DFT results

| compound | space group | system | method | theoretical band-gap energy [eV] |
|---|---|---|---|---|
| Ag3Hg2In3Te8 | P-4 | - | r2SCAN+D4 | 0.28 |
| AlCdCuTe3 | Cm | (010) face, 4.3 Å film | HSE06 hybrid DFT | 2.62 |